DFT-r2SCAN run on Li2FeAlO4 in I-42m, No. 121 finished: calculated band gap = 2.36 eV
DFT-r2SCAN run on Mg2BeN2 in P2_1/c, No. 14 finished: calculated band gap = 3.50 eV
DFT-r2SCAN run on Ba4AgAsTe2 in I4/mmm finished: calculated band gap = 1.15 eV
DFT-HSE06 run on KBaSb in P6_3/mmc, No. 194 finished: calculated band gap = 0.80 eV
r²SCAN+rVV10 run on Tl2PbTe2 in R-3m, No. 166 finished: calculated band gap = 0.63 eV
DD-r²SCANH with spin-orbit coupling run on Cu3ScS3 in R-3, No. 148 finished: calculated band gap = 1.92 eV [observed: Cu3ScS3 (trigonal, P-3): band gap 1.86 eV (thermal gap from conductivity)]
DFT-HSE06 run on BSF in R3m, No. 160 finished: calculated band gap = 4.97 eV
DFT-r2SCAN run on YUPb6 in P4/mmm, No. 123 finished: calculated band gap = 0.00 eV